Calculated properties

## cubic YTl3F6 (Fm-3m)
hybrid DFT (HSE06) results
volume: 22.3 Å³ per atom

## triclinic PbGe2Br3Cl3 (P1)
r²SCAN+rVV10 results
remark: without LO-TO splitting
highest zone-center phonon: 276 cm⁻¹

## orthorhombic PtIr3Tc2 (Amm2)
time-dependent r²SCAN results
main peak of electron energy loss by TDDFT: 31.5 eV

## tetragonal ZnCN2 (zinc carbodiimide) (I-4m2)
DFT (r2SCAN) results
formation energy: -0.14 eV per atom